DFT results

Compound; Case; Theory; Remark; log10(k/s⁻¹) for barrier crossing from the adsorbed state at 25 °C; log10(k/s⁻¹) for barrier crossing from the adsorbed state at 250 °C; log10(k/s⁻¹) for barrier crossing from the adsorbed state at 600 °C
α-cristobalite SiO2 cut along the (101) plane and hydroxylated to 4.9 Q³ Si–OH groups per nm²; etch step (*CH2)SiF(CH3)2 + HF(g) + NH3(g) → *CH3 + NH3(g) + SiF2(CH3)2(g) (HF breaking the last Si-C back bond, with NH3 as the proton's relay), lateral cell size: 1.63 nm²; transition-state theory on rev-vdW-DF2//r2SCAN+rVV10; "r2SCAN+rVV10 missed its lab check on barriers; a higher saddle may lie on the way"; -15.7; -3.7; 2.8